Computed values

ωB97X-D3(BJ) run on the gas-phase silylation Ir(Me-amd)(CO)2 + Si2H6 → Ir(SiH3)(CO)2 + SiH3N(C(CH3)(NCH3))(CH3), Me-amd: N,N'-dimethylacetamidinate finished: entropy of the singlet transition state for step 1 of 2 relative to the separated reactants at 298 K and 1 bar = -181.6 J/(mol K), ΔZPE‡ relative to separated reactants (singlet path, step 1 of 2) = 6.5 kJ/mol